First-principles data

compound & symmetry & functional & B$_{0}$ [GPa] \\
\hline
CsGa$_{25}$Ge$_{23}$Te$_{24}$ & R3, no. 146 & r2SCAN+rVV10 & 15 \\
LuPtIn & P-62m, no. 189 & DFT (r2SCAN) & 116 \\